Computed values

ordered AlSBr0.25Cl0.25I0.5 in P1
functional: r2SCAN+D3(BJ)
remark: doubtful
conduction-band effective mass: 0.55 m_0